DFT results

r²SCAN on HSE06 geometries run on hexagonal GaN, missing N atom next to In on the Ga site, charge +2, spin 1/2, about Cs symmetry, nucleus: Ga with 3 N at 1.88 to 1.89 Å, 3.32 Å from the atom with the most spin, mean of 2 alike finished: ⁶⁹Ga quadrupole coupling constant = 87.0 MHz, net spin within the atom's Voronoi cell = 0.111 electrons